DFT results

Crystal	Space group	Theory	Remark	Result
ordered MoS₀.₅Te₁.₅	Pmn2₁, orthorhombic	rev-vdW-DF2	-	hole effective mass mh* harmonically averaged over directions 1.769 m₀
Br₄I₂Rb₂Te	I4/m, tetragonal	DFT-PBEsol	-	hole effective mass mh* harmonically averaged over directions 1.075 m₀; polycrystalline shear modulus in the Voigt-Reuss-Hill approximation 4.52 GPa; Hill-averaged Young's modulus 11.90 GPa; C11 17.14 GPa; C12 4.68 GPa
ordered Mg₀.₅Cd₀.₅Se₀.₅Te₀.₅	R3m, rhombohedral	r2SCAN+D3(BJ)-ATM	-	hole effective mass mh* harmonically averaged over directions 0.316 m₀
AlMnSi	Pnma, orthorhombic	PBEsol+SOC	doubtful	hole effective mass mh* harmonically averaged over directions 1.194 m₀